DFT results

rhombohedral Ni₈LiO₉ [R3̄] | r2SCAN | net spin moment: 0.0 μB per atom
rhombohedral Sc₂Se₃ [R3̄c] | r2SCAN | net spin moment: 0.0 μB per atom
trigonal AgThNaAs₂ [P3̄m1] | HSEsol | net spin moment: 0.0 μB per atom
Sc2SnTe [P63/mmc] | r2SCAN+rVV10 | net spin moment: 0.0 μB per atom